Computed values

Formula  Space group  Case  Functional  Remark  Result
ordered Ga$_{0.75}$Al$_{0.25}$P$_{0.5}$Sb$_{0.5}$  No. 5  $\mathrm{Ge_{P}}$ center, on 1 of 8 sublattice sites  r2SCAN-L  -  calculated largest E$_g$ near the Fermi energy 0.916 eV; calculated HOMO-LUMO energy gap ΔE$_{HL}$ 0.000 eV
YSc$_2$N$_3$  No. 63  $\mathrm{Si_{N}}$ center (next to 2 Sc and 3 Y), on 1 of 18 sublattice sites  RS-DDH  -  calculated largest E$_g$ near the Fermi energy 1.100 eV; calculated HOMO-LUMO energy gap ΔE$_{HL}$ 1.100 eV; cell spin magnetic moment 1 μ_B; maximum local spin moment 0.350 μ_B
HfTe$_5$ (hafnium pentatelluride)  -  neutral $\mathrm{Hf_{Te}}$ center (site 5 of 5) in a sheet, 30-atom host supercell  HSE06  doubtful: a label or description may not fit the structure that was computed  calculated largest E$_g$ near the Fermi energy 1.119 eV; calculated HOMO-LUMO energy gap ΔE$_{HL}$ 1.119 eV
BeZnSeTe  No. 160  -  HSE06  -  calculated largest E$_g$ near the Fermi energy 2.413 eV; calculated HOMO-LUMO energy gap ΔE$_{HL}$ 2.413 eV